* As2 Ga2 O7 Sr1 (R32): hybrid DFT (HSE06) theoretical Eg (direct) 5.52 eV, theoretical E_gap with SO coupling 5.37 eV
* calcite-type AlBO₃: hybrid DFT (HSE06) theoretical Eg (direct) 8.05 eV
* chalcopyrite CuInTe₂: hybrid DFT (HSE06) theoretical Eg (direct) 1.02 eV; vs measured: band gap 0.96 eV (chalcopyrite, 300 K)
* yttrium selenide Y₂Se₃ (Fddd): hybrid DFT (HSE06) theoretical Eg (direct) 2.11 eV
* neodymium lead oxide Nd₂PbO (I4̄2d): hybrid DFT (HSE06) (remark: 4f levels left out) theoretical Eg (direct) 0.23 eV
* Ge1 O6 Te2 (P2₁/c): hybrid DFT (HSE06) theoretical Eg (direct) 5.54 eV, theoretical E_gap with SO coupling 5.41 eV, D_calc 5.06 g/cc, E_compound − E_competing phases -17 meV per atom
* cadmium beryllium telluride Cd₄BeTe₅ (I4̄): hybrid DFT (HSE06) theoretical Eg (direct) 1.98 eV
* As3 Sb1 Te6 (R3m): hybrid DFT (HSE06) theoretical Eg (direct) 0.45 eV, theoretical E_gap with SO coupling 0.21 eV
* zinc beryllium selenide ZnBe₂Se₃ (Cc): hybrid DFT (HSE06) theoretical Eg (direct) 3.82 eV, theoretical E_gap with SO coupling 3.39 eV, D_calc 4.69 g/cc, E_compound − E_competing phases 18 meV per atom
* DyO(NO3) (Aem2): r2SCANh (remark: 4f levels left out) theoretical Eg (direct) 4.54 eV, theoretical E_gap with SO coupling 4.43 eV
* ordered Cd₀.₅Zn₀.₅Te₀.₅Se₀.₅ (R3m): HSE06+D3 theoretical Eg (direct) 1.72 eV, theoretical E_gap with SO coupling 1.45 eV, D_calc 5.78 g/cc, E_compound − E_competing phases 32 meV per atom
* K5BiO5 (C2): hybrid DFT (HSE06) theoretical Eg (direct) 2.73 eV
* Na2 O3 Si1 (Cmc2₁): HSEsol theoretical Eg (direct) 6.04 eV, D_calc 2.69 g/cc, E_compound − E_competing phases -47 meV per atom; vs measured: density 2.61 g/cm³ (298 K)
* CsK2Ho(PO4)2 (P-3m1): hybrid DFT (HSE06) (remark: 4f levels left out) theoretical Eg (direct) 6.95 eV, theoretical E_gap with SO coupling 6.80 eV
* B3 Ba1 Li1 S6 (Cc): hybrid DFT (HSE06) theoretical Eg (direct) 3.90 eV, theoretical E_gap with SO coupling 3.79 eV
* potassium silver zirconium telluride KAgZrTe₃ (Cmcm): hybrid DFT (HSE06) theoretical Eg (direct) 0.27 eV